Task: estimate the HSE06 hybrid DFT result for a neutral Zr-on-Pt antisite (next to 6 Al and 3 Zr) in ZrPtAl (P-62c) (36-atom cell, from the pure elements) (remark: doubtful: it includes the strain energy of another functional's geometry).
Answer: formation energy E_f 4.44 eV

Task: estimate the rVV10 result for a neutral antimony antisite on the tellurium site (next to 3 Bi) in ordered BiSbSe0.5Te2.5 (C2/m, No. 12) (40-atom cell, from the pure elements).
Answer: formation energy E_f 0.84 eV

Task: estimate the HSE06 hybrid DFT result for a neutral hydrogen interstitial defect in Ti2VO6 (P42/mnm, No. 136) (36-atom cell, from the pure elements) (remark: doubtful: it includes the strain energy of another functional's geometry).
Answer: formation energy E_f 1.57 eV

Q: What does HSE06 hybrid DFT give for a neutral indium vacancy (site 1 of 3) in Mg2In5Bi (Pbam, No. 55) (32-atom cell, from the pure elements) (remark: doubtful: it includes the strain energy of another functional's geometry)?
A: The formation energy E_f is 0.34 eV.